First-principles data

r²SCAN+rVV10 predicts that a Sb atom (in C6H18SbSi2Sn; bonded to 2 Si and Sn) of the adsorbed product of the step O-SnCl* + Sb(SiMe3)3 → O-Sn(Sb(SiMe3)2)* + SiMe3Cl (earlier: SnCl2 binds at O-H and loses Cl as HCl) on (101) surface of α-cristobalite SiO2 with a single-silanol density of 4.9 nm⁻² (adsorbed at an areal density of 0.61/nm²) (remark: the product may have lower forms) has a shortest Sb-Si bond distance of 2.58 Å, a longest Sb–Si bond length of 2.60 Å, a Sb–Sn bond length of 2.84 Å and a height z (z = 0 at the top heavy atom of the adsorbate-free surface) of 2.2 Å.